First-principles data

Zr2Mo5CrN8 (P2/m) was studied in GGA-PBEsol, where its DOS near EF (about ±0.4 eV) equals 0.451 states/eV per atom.
Within PW91, SnReS2Se2 (P3m1) is found to have a DOS near EF (about ±0.4 eV) of 0.476 states/eV per atom.
PtCo7Ge7Si (Cm) (-3% biaxial strain in the (010) plane) was studied in RPBE (remark: doubtful), where its DOS near EF (about ±0.4 eV) equals 0.619 states/eV per atom.
Hf5ZrN6 (P-3m1) was studied in GGA-PBE, where its DOS near EF (about ±0.4 eV) equals 0.320 states/eV per atom.
rhombohedral Pd4Se3S5 (R3) (+1.6% biaxial strain in the (0001) plane) was studied in GGA-PBE, where its DOS near EF (about ±0.4 eV) equals 0.602 states/eV per atom, its total energy per atom referenced to zero strain equals 3.507 meV per atom and its mean in-plane normal stress in the tension-positive convention equals 1.821 GPa.
orthorhombic ReMoNb2S8 (Pmm2) was studied in TPSS, where its DOS near EF (about ±0.4 eV) equals 0.242 states/eV per atom.
Within vdW-DF-cx, ZrTi6N7 (C2/m) (-1.6% biaxial strain in the (001) plane) is found to have a DOS near EF (about ±0.4 eV) of 0.403 states/eV per atom.
Within GGA-PBEsol, Ni3B (Pnma) (at 12 GPa) is found to have a DOS near EF (about ±0.4 eV) of 0.829 states/eV per atom.
orthorhombic Ta2ZrNbSi8 (Amm2) was studied in r2SCAN+SOC, where its DOS near EF (about ±0.4 eV) equals 0.383 states/eV per atom.
cubic AuMn (Pm-3m) (on the lattice of MnZn) was studied in DFT-LDA, where its DOS near EF (about ±0.4 eV) equals 0.699 states/eV per atom and its largest atomic spin magnetic moment equals 2.910 μB. When unstrained AuMn (CsCl type, tetragonally distorted at room temperature, P4/mmm) is measured, the ordered moment is 4.6 μB (for Mn, extrapolated to 0 K).
orthorhombic VMo2WS8 (Imm2) (+1.5% shear strain between [001] and [010]) was studied in r²SCAN, where its DOS near EF (about ±0.4 eV) equals 0.216 states/eV per atom.
Within GGA-PBEsol, Fe2GaO4 (Imma) (-1% biaxial strain in the (100) plane) (remark: doubtful) is found to have a DOS near EF (about ±0.4 eV) of 0.537 states/eV per atom and a near-EF spin polarization of 14.22 %.
orthorhombic Al4CuAu (Cccm) (-1.2% uniaxial strain along [100]) was studied in GGA-PBEsol, where its DOS near EF (about ±0.4 eV) equals 0.344 states/eV per atom, its total energy per atom referenced to zero strain equals 1.018 meV per atom and its uniaxial tensile stress (negative in compression) equals -2.129 GPa.
orthorhombic TaCa2O4 (Cmce) (on the lattice of Ca2RuO4) was studied in optB88-vdW, where its DOS near EF (about ±0.4 eV) equals 0.326 states/eV per atom.
Within DFT-LDA, trigonal Cu2SSe (P3m1) (+1% biaxial strain in the (0001) plane) is found to have a DOS near EF (about ±0.4 eV) of 0.325 states/eV per atom, a total energy per atom referenced to zero strain of 2.098 meV per atom and a mean in-plane normal stress in the tension-positive convention of 1.785 GPa.
Mg3Cu2O4Cl2 (I4/mmm) (at 12 GPa) was studied in DFT-LDA, where its DOS near EF (about ±0.4 eV) equals 0.142 states/eV per atom.